DFT results

InGaZnO$_4$ in the amorphous state, Ga atom (bonded to 4 O at 1.81 to 1.91 Å), sample 3, generated by quenching, no defect introduced
functional: HSE06 on r²SCAN geometries
remark: such values missed their lab check; a learned potential made the glass
NQCC C_Q for Ga-71: 21.9 MHz